{"compound": "amorphous In-Ga-Zn-O (In:Ga:Zn = 5:1:3)", "system": "O atom (bonded to 2 In, 1 Ga and 1 Zn; 2.46 Å from the defect) at an O vacancy with one H 3.0 Å away (charge -1; as H on metal; the missing O was bonded to 1 Ga and 2 Zn; the metals nearest to the vacant site are Ga at 1.6 Å, Zn at 1.7 Å, Zn at 2.0 Å, Zn at 3.0 Å and Zn at 3.2 Å)", "method": "HSE06 on r²SCAN geometries", "remark": "such values missed their lab check; a learned potential made the glass; it may ionize in a larger cell; metals trap two of the electrons, and in HSE06 such forms are almost never as stable as charge +1; the sign means little, as η is near 1", "electric quadrupole coupling constant C_Q of the O-17 nucleus [MHz]": -2.60}
{"compound": "amorphous ternary oxide containing gallium and zinc in a mole ratio of 1 to 1", "system": "O atom (bonded to 1 Ga and 3 Zn; 3.35 Å from the defect) at interstitial H (charge -1; as a hydroxyl; nearest metals Zn at 2.3 Å, Zn at 2.5 Å, Zn at 2.6 Å, Zn at 2.6 Å and Ga at 2.8 Å)", "method": "LAK on r²SCAN geometries", "remark": "such values missed their lab check; a learned potential made the glass; metals trap two of the electrons", "electric quadrupole coupling constant C_Q of the O-17 nucleus [MHz]": 4.41}
{"compound": "amorphous ternary oxide containing indium and gallium in a mole ratio of 1 to 5", "system": "O atom (bonded to 2 In and 2 Ga; 3.88 Å from the defect) at interstitial H (charge +1; as a hydroxyl; nearest metals Ga at 2.3 Å, Ga at 2.6 Å, Ga at 2.8 Å, Ga at 2.8 Å and Ga at 2.8 Å)", "method": "r2SCAN", "remark": "such values missed their lab check; a learned potential made the glass", "electric quadrupole coupling constant C_Q of the O-17 nucleus [MHz]": 2.63, "electric field gradient asymmetry parameter": 0.74}
{"compound": "amorphous ternary oxide containing indium and zinc in a mole ratio of 2 to 1", "system": "O atom (bonded to 4 In; 3.84 Å from the defect) at interstitial H (charge -1; as a hydroxyl; nearest metals In at 2.4 Å, In at 2.7 Å, In at 2.7 Å, In at 3.3 Å and In at 3.4 Å)", "method": "r2SCAN", "remark": "such values missed their lab check; a learned potential made the glass; it may ionize in a larger cell; metals trap two of the electrons, and in HSE06 such forms are almost never as stable as charge +1", "electric quadrupole coupling constant C_Q of the O-17 nucleus [MHz]": -0.57, "electric field gradient asymmetry parameter": 0.60}